First-principles data

Formula, Space group, Case, Method, Lowest optical phonon at the zone centre (negative if imaginary) [cm⁻¹]
cubic RhScLiAs, "F4̄3m, No. 216", -, PET-MAD-S 1.6 (machine-learned potential), 139.0
LaZrCo2Si2, P-3m1, -3% biaxial strain in the (0001) plane, DFT-PBEsol, 80.13
trigonal InVAsF₆, "P3, No. 143", -, DFT (r2SCAN), 77.95
monoclinic Sn₃GeSe₄, "Pm, No. 6", -, DFT (LDA), 32.66